DFT (LDA) gives a two-dimensional structure of Mo$_{2}$S$_{3}$Se (Pm) (layer number N = 1) a valence band maximum below the vacuum level of 5.97 eV.